{"formula": "monoanion [TeOCl(OH)2(H2O)]⁻ in water solution", "case": "distorted tetragonal pyramidal, singlet", "xc": "B3LYP-D4/C-PCM with no outer waters", "bond length from Te to Cl [Å]": 2.854, "bond length from Te to oxo [Å]": 1.849, "shortest bond length from Te to hydroxide [Å]": 2.009, "longest bond length from Te to hydroxide [Å]": 2.043, "bond length from Te to water [Å]": 2.846}